Calculations on SrCuBi [No. 129] with GGA-PBEsol yield an elastic constant C33 of 70.11 GPa, an elastic constant C44 of 19.72 GPa and a Poisson's ratio (Hill) of 0.274.
With SCAN+rVV10, we obtain for a scandium dopant on a hafnium site in ordered Hf₀.₅Zr₀.₅O₂ [No. 109] (substitution level 1/4) (remark: doubtful: the cells may differ in a second way, such as a distortion that only some of them made, so their differences needn't come from the stated change) a largest atomic spin magnetic moment of 0.582 Bohr magnetons.
With r²SCAN, we obtain for the Cu₈Ge (100) surface [No. 139] (d_slab = 7.6 Å) a nearest-neighbor distance averaged over all atoms of 2.454 Å, a geometric slab thickness excluding atomic radii of 6.126 Å and a minimum nearest-neighbour distance of 2.438 Å.
With vdW-DF3-opt2, we obtain for a niobium dopant on a tantalum site in Ti₇TaC₄ [No. 160] (substitution level 1/4) a mean density of states in a window of roughly ±0.4 eV centred on EF of 0.594 states/eV per atom.
Calculations on SrPb₂Te₃ [No. 164] with sX-LDA yield a calculated Eg^dir of 1.446 eV.
With r²SCAN, we obtain for the CrPd₄Au₄ (100) surface [No. 139] (d_slab = 8.4 Å) (remark: not the ground state) a net spin moment of 0.42 μ_B/atom.
With B3LYP, we obtain for a phosphorus dopant on a nitrogen site in Ga₇N₃As₄ [No. 146] (substitution level 1/6) a calculated max. energy gap near EF of 1.373 eV and a calculated HOMO-LUMO gap of 1.373 eV.
Calculations on a neutral phosphorus-site vacancy (next to 3 Ga and 1 In) in InGa₅P₃As₃ [No. 25] (calculated in a cell of 24 atoms) with HSE (remark: doubtful) yield a net spin magnetization integrated over the cell of 0.000 Bohr magnetons and a largest atomic spin magnetic moment of 0.000 Bohr magnetons.
Calculations on a neutral niobium-site vacancy in Nb₂Co₃Cu [No. 166] (calculated in a cell of 24 atoms) with PBEsol+DMFT yield a largest screened d-shell local moment in the paramagnetic phase of 0.402 Bohr magnetons and a max. instantaneous d moment of 1.770 Bohr magnetons.
Calculations on Hf₃ZrC₃N [No. 8] with HSE yield a mean density of states in a window of roughly ±0.4 eV centred on EF of 0.130 states/eV per atom.
Calculations on Bi substituting for Mg (site 1 of 3) in Mg3Sc2SiO8 [Cm] (1 in 6) with GGA-PBEsol yield a net spin magnetization integrated over the cell of 1 Bohr magnetons and a largest atomic spin magnetic moment of 0.104 Bohr magnetons.
Calculations on the (110) surface of MgSc3Ir2 [P4/mmm] (6.6 Å film) with HSEsol+SOC (remark: doubtful: it includes the strain energy of another functional's geometry) yield a surface formation energy of 1.64 J m⁻².
Calculations on a tin dopant on an aluminum site in CuAlBr₄ [No. 112] (substitution level 1/4) with LDA (remark: doubtful) yield a net spin magnetization integrated over the cell of 0.000 Bohr magnetons and a largest atomic spin magnetic moment of 0.000 Bohr magnetons.
With GGA-PBEsol, we obtain for a neutral germanium-on-platinum antisite defect in skutterudite LaPt₄Ge₁₂ (calculated in a cell of 34 atoms) a mean density of states in a window of roughly ±0.4 eV centred on EF of 0.399 states/eV per atom.
With GGA-PBEsol, we obtain for a nickel dopant on an iridium site (site 1 of 2) in W₂Ir₃Co₃ [No. 38] (substitution level 1/12) a mean density of states in a window of roughly ±0.4 eV centred on EF of 0.739 states/eV per atom, a spin polarisation of the electronic states near the Fermi level of -1.31 %, a net spin magnetization integrated over the cell of 4.291 Bohr magnetons and a largest atomic spin magnetic moment of 0.778 Bohr magnetons.
Calculations on a sheet of PbZnTe2 [R3m] (1 layer) with N12 (remark: doubtful: it includes the strain energy of another functional's geometry) yield a heat of formation of -0.21 eV/atom.
With r²SCAN, we obtain for a neutral silicon-site vacancy in Zr₆CoSi₂ [No. 157] (calculated in a cell of 27 atoms) an average outward displacement of the defect's nearest neighbors of 0.051 Å and a maximum atomic displacement in the host lattice of 0.096 Å.
With N12, we obtain for the Al₂VO₅ (001) surface [No. 63] (d_slab = 9.6 Å) a VBM depth below vacuum of 5.22 eV.
Calculations on a neutral zinc-site vacancy in MgTi₂Pd₄Zn [No. 166] (calculated in a cell of 32 atoms) with N12 yield a mean density of states in a window of roughly ±0.4 eV centred on EF of 0.935 states/eV per atom.
With PBEsol+DMFT, we obtain for Si substituting for Ge (site 3 of 3) in ScMn6Ge6 [P6/mmm] (1 in 18) a largest screened d-shell local moment in the paramagnetic phase of 1.843 Bohr magnetons and a max. instantaneous d moment of 2.575 Bohr magnetons.
With r²SCAN, we obtain for a copper dopant on a germanium site (site 2 of 2) in α-Ge₃N₄ (substitution level 1/12) a unit-cell edge length a of 8.278 Å, a c lattice constant of 5.929 Å, an average of the 4 shortest interatomic distances from the doping site of 1.887 Å and a volume change per atom of 0.928 %.
With GGA-PBEsol, we obtain for IrRhNi₂ [No. 99] a unit-cell edge length a of 2.652 Å and a c lattice constant of 6.921 Å.
With r²SCAN, we obtain for Cs₂BeO₂ [No. 12] a heat of formation of -1.98 eV/atom.
With GGA-PBEsol, we obtain for a neutral yttrium-on-aluminum antisite defect in YCu₃Al₂ [No. 191] (calculated in a cell of 54 atoms) a mean density of states in a window of roughly ±0.4 eV centred on EF of 0.449 states/eV per atom.